1. sodium bismuth disulfide (NaBiS2) in R3m: PET-OMat-S (machine-learned potential) bulk modulus 39 GPa
2. dinickel phosphide (Ni2P) in I4/mcm: r2SCAN energy of formation -0.28 eV/atom; vs lab value: Ni2P (P-62m): formation enthalpy -44 kcal/mol (298 K)
3. PtCoCu2Al6 in P3m1: GAM volume 14.9 Å³/atom
4. LaYIr2Zn in Pmmn, at 1.5 GPa: r2SCAN lattice constant a 5.879 Å, lattice constant b 8.424 Å, lattice constant c 8.374 Å, density 10.85 g/cm³, mean distance to the nearest neighbour 2.723 Å, shortest distance from Ir to its first shell of neighbours 2.544 Å
5. InAs in P-6m2: rev-vdW-DF2 density of states within about 0.2 eV of the Fermi level 0.550 states/eV per atom
6. ZnAg3 in Pm-3m: PBEsol elastic constant C44 53.22 GPa, Poisson's ratio (Hill average) 0.367, longitudinal speed of sound in a polycrystal 3.997 km/s, transverse speed of sound in a polycrystal 1.829 km/s, elastic Debye temperature 243.7 K
7. MnFe2Pt2Pd5 in P4mm, -2.4% biaxial strain in the (001) plane, other dimensions held: SevenNet-0 (machine-learned potential) energy relative to the unstrained cell 19.75 meV/atom, mean in-plane stress, positive in tension -10.67 GPa
8. BiInTe3 in R3m: LDA energy of formation -0.24 eV/atom